Computed values

one-shot HSE06 on r²SCAN+rVV10 orbitals and geometries run on free-standing (010) slab of antipolar orthorhombic (Pbca) ZrO2 with 8 cation layers, 10.1 x 5.3 x 5.1 Å reference cell for hkl, uncovered surfaces (remark: not checked against measurements; the k-mesh can miss a band edge) finished: ionisation energy (mean of both faces) = 8.92 eV, Eea averaged over the two sides = 4.09 eV, calculated band gap (counting any surface states) = 4.83 eV
one-shot HSE06 on r²SCAN+rVV10 orbitals and geometries run on unsupported (101) nanosheet comprising 5 cationic layers of t-HfO2 (P42/nmc), indices referred to a 3.6 × 3.6 × 5.2 Å cell, 4 O adsorbed as peroxide per 45 Å² surface cell on each side (remark: not checked against measurements; the film left that phase as it relaxed, and what it became depends on the search; the k-mesh can miss a band edge) finished: ionisation energy I measured to the upper of the slab's two vacuum levels = 8.40 eV, depth of the valence band maximum below the lower of the two surface vacuum levels = 8.26 eV, electron affinity χ on the side with the higher vacuum level = 3.30 eV, EA (lower-vacuum-level face) = 3.17 eV, calculated band gap (counting any surface states) = 5.10 eV
HSE06 on r²SCAN+rVV10 geometries run on a free-standing (111) film of 2 cation layers cut from polar orthorhombic (Pca21) Hf0.5Zr0.5O2, polar axis c, Hf and Zr in alternate planes, with 4 × (O replaced by 2 F) on each face per 45 Å² cell (remark: this method missed its lab check; it may have no barrier to the lower form; only metastable; the k-mesh can miss a band edge) finished: bulk-referenced ionization potential of the positively polarized surface = 10.61 eV, depth of the bulk valence band maximum below the vacuum level of the negative polar face = 11.07 eV